{"formula": "Li3BrICl", "sg": "Cc", "xc": "HISS", "remark": "doubtful: it includes the strain energy of another functional's geometry", "mixing energy relative to Li3BrI2 and Li3BrCl2 in the Imm2 structure [meV atom⁻¹]": 8.467}